Calculated properties

DFT (PBEsol) run on Co (P6_3/mmc), (0001) cleavage through a layer of interstitial O, oxygen sheet concentration 4.78/nm², equivalent to 1 in every 4 primitive planar cells, neutral supercell, split at an interlayer distance of 1.98 Å (remark: not checked against measurements) finished: change in relaxed work of separation per O atom (bulk-to-surface segregation energy, negative if embrittling) = -2.81 eV, relative change in relaxed W_sep vs. the pure crystal = -42.4 %, relaxed cleavage energy (sum over both faces) = 2.92 J/m2